Computed values

BH₂N(C(CH₃)(NCH₃))(CH₃) adsorbed on the Rh(111) surface / detailed balance with unit sticking on rev-vdW-DF2 (remark: this method missed its lab check on binding energies) / log10(kd/s⁻¹) for desorption at 200 °C: -10.4 / log10(kd/s⁻¹) for desorption at 300 °C: -5.1 / log10(kd/s⁻¹) for desorption at 400 °C: -1.5
non-crystalline InGaZnO₄ formed by cooling at 3 kelvin per picosecond, O atom (bonded to 3 Ga at 1.83 to 2.29 Å), defect-free, quenched sample 1 / DFT (r2SCAN) (remark: such values missed their lab check; a learned potential made the glass; the sign means little, as η is near 1) / nuclear quadrupole coupling constant C_Q of ¹⁷O: 4.54 MHz / quadrupole asymmetry parameter η: 0.96
bixbyite In₂O₃ (Ia-3, No. 206), interstitial H / r²SCAN with HSE06 band edges (remark: a lower state may be missing) / upper limit of the stable charge-state range: 1 e / lowest stable net charge: 0.00 e
β-Ga2O3 (C2/m), Cu on Ga's site, charge 0, spin 1, on the Ga site with 6 O at a mean 2.00 Å, about Cs symmetry, nucleus: O with 2 Ga at 1.84 to 1.94 Å and 1 Cu at 1.97 Å, 1.97 Å from the atom with the most spin, mean of 2 alike / hybrid DFT (HSE06) / ¹⁷O A_iso: -31.0 MHz / ¹⁷O axial hyperfine parameter b with A∥ = a + 2b: -15.2 MHz / oxygen-17 quadrupole coupling constant (QCC): 6.19 MHz / η: 0.40 / integrated spin magnetization in the atom's Voronoi volume: 0.173 electrons / PAW-sphere s spin population of the atom: 0.009 electrons
H-covered Ge(111), reaction Si3H8(g) + H* → Si2H5* + SiH4(g) (exchange with a surface group; the molecule's Si atom gives one of its own H atoms to the leaving group, and takes the surface's) at a surface Ge atom, 1.25 nm² cell / r²SCAN+rVV10 / zero-point energy correction to the activation energy from the adsorbed state: -0.03 eV / zero-point energy correction to the transition-state energy relative to the separated reactants: -0.01 eV / zero-point energy correction to the adsorption energy before reaction: 0.02 eV / difference in zero-point energy between the separated products and the separated reactants (products minus reactants): 0.00 eV
Si-Si bond oxidation by peracetic acid in water (Si cluster model Si(SiH₃)₂F-SiH₃), 3 further explicit waters, etchant at 1 mol/L, multistep oxidation / B3LYP-D4/C-PCM (remark: this method missed its lab check) / G(top) − G(bottom) at 25 °C for the two points that set the ωB97M-V barrier: 66.8 kJ/mol
Mo at the Σ5 (310)[001] symmetric tilt grain boundary in fcc Ir, substituting for Ir, 1.07 solute atoms per nm² / PBEsol + SOC + Landauer transport (remark: the same calculation in r2SCAN missed its lab check on pure metals' clean boundaries; may not be converged) / additional specific resistance due to the solute: 0.036 fΩ m² / resistance–area product (RA): 0.862 fΩ m² / 1 − T̄ (T̄ = mean electron transmission probability): 62.7 % / ballistic Landauer conductance per unit area: 0.7276 ×10¹⁵ S/m²
chlorinated rutile TiO₂(110) surface with 2.6 terminal and 2.6 bridging Cl atoms per nm², etch step *TiCl2 + HCl(g) → *TiCl2-Cl + H (on 1 O) (HCl splitting its H-Cl bond), at a site where one Ti atom starts bonded to O at 1.83, O at 1.84, O at 1.96, O at 2.01, Cl at 2.47, Cl at 2.50 Å, 1.15 nm² cell / ωB97M-V//r²SCAN+rVV10 (remark: not checked against measurements; includes the strain of a crowded layer; other bonds change too; sensitive to the slab's thickness; the product isn't quite the equation's) / reaction energy referenced to the separated reactants: -0.22 eV